First-principles data

According to DFT-LDA, a neutral In vacancy (4-fold site) in In$_2$CS (space group No. 160) (28 atoms per supercell) has a total magnetization of the cell of 1.044 μB and a maximum site-projected spin moment of 0.712 μB. According to r²SCAN, a Si-for-N substitution (site 6 of 6) in Al$_3$GaIn$_2$N$_6$ (space group No. 156) (1 of 18 replaced) has a total magnetization of the cell of 1 μB and a maximum site-projected spin moment of 0.229 μB. According to GGA-PBEsol, Sb substituting for S (next to 1 Mg and 3 Zn) in Mg2Zn2S3Se (space group P3m1) (under +1.6% of biaxial strain in the (0001) plane (on the ordered crystal's own axes), 8.33% Sb) (remark: doubtful: the moment doesn't fit the electron count, so bands are partly filled on this k-mesh) has a total magnetization of the cell of 0.556 μB and a maximum site-projected spin moment of 0.130 μB. According to GGA-PBE, Fe substituting for Cu in SrCu3Sn4O12 (space group Im-3) (1 in 6) has a total magnetization of the cell of 9.074 μB and a maximum site-projected spin moment of 3.504 μB.